Simulation summary

HSE06 run on CsBiMn4Te3 (Amm2) finished: net spin moment = 0.00 μ_B/atom